Computed values

harmonic transition-state theory on r2SCAN+rVV10//rev-vdW-DF2 predicts that the reaction Rh(C2H4)2(acac)* → Rh(C2H4)2* + acac* on Rh(111) precovered with 1.3 acac per nm² (1.57 nm² cell, acac: acetylacetonate) (remark: the same calculation in rev-vdW-DF2 missed its lab check on clean surfaces' barriers; any barrier to entering the layer is left out; the slab's lower magnetic state isn't used; may be too fast, as any rise to the separated fragments isn't counted) has a log10 of the reactive sticking coefficient at 300 °C, neglecting site blocking by the layer of 0.0.